Calculated properties

* NaBrO4 (space group Cmcm, No. 63): PBE magnetic moment per atom 0.00 μB per atom